Computed values

Within MACE-MPA-0 (machine-learned potential), Na$_2$Zn(101) (I4/mcm, tetragonal) (t$_{film}$ = 11.2 Å) is found to have a specific surface energy of 0.24 J m-2.
Within MACE-MPA-0 (machine-learned potential), Hg2STe (Pmn21) is found to have a Γ-point frequency of the computational cell's topmost phonon branch of 224.6 cm⁻¹.
Within PBE, the (010) surface of Li2CuO2 (Immm) (5.5 Å film) is found to have a specific surface energy of 0.76 J m-2.
Within PBE, TaCu (R-3m, rhombohedral) is found to have a cell parameter a of 2.797 Å and a unit-cell parameter c of 13.83 Å.
HfWN$_2$ (P-6m2, hexagonal) was studied in PET-OMat-S (machine-learned potential), where its E$_f$ equals -0.93 eV/atom.
SrCa$_3$Pb$_{12}$ (Im-3m, cubic) was studied in PBE (remark: doubtful), where its density of states N(E) averaged over approximately E$_F$ ± 0.4 eV equals 0.508 states/eV per atom.
Within PBE, HfNbMo$_2$Co$_4$Si$_4$ (Pm, monoclinic) is found to have a ΔE$_{mix}$ vs. Pmn21 NbMoCo$_2$Si$_2$ and Pmn21 HfMoCo$_2$Si$_2$ of -0.741 meV per atom.
Within r2SCAN, a Cd substitutional on Ga (Cd$_{\mathrm{Ga}}$) (site 1 of 2) in zeta′-Ag$_2$Ga (1 out of 9) is found to have a substitution energy E$_{sub}$ of -0.24 eV.
Within PBEsol, MgNi$_2$O$_3$(10-10) (P-3m1, trigonal) (t$_{film}$ = 5.1 Å) (remark: doubtful) is found to have a specific surface energy of 1.73 J m-2.
Within PBE, a neutral O-site vacancy (V$_{\mathrm{O}}$) (3-fold site) in InFeO$_3$ (P6$_3$/mmc, hexagonal) (supercell of 30 atoms) is found to have a density of states N(E) averaged over approximately E$_F$ ± 0.4 eV of 0.515 states/eV per atom, a spin polarisation in the vicinity of the Fermi level of -28.91 %, a total spin magnetic moment of the cell of 19.63 Bohr magnetons and a largest local spin magnetic moment μ$_{spin}$ of 3.254 Bohr magnetons.
A neutral N-site vacancy (V$_{\mathrm{N}}$) (next to 6 Sc) in Sc$_2$AlN$_3$ (C2/m, monoclinic) (pure-element reservoirs, 36-atom supercell) was studied in PET-MAD-S 1.6 (machine-learned potential), where its energy of formation equals 4.98 eV.
In experiments on the (110) surface of GaAs (F-43m), the surface energy is 0.86 J/m² (zinc-blende, (110) face). Within LDA, gallium arsenide(110) (t$_{film}$ = 6.0 Å) is found to have a specific surface energy of 0.85 J m-2.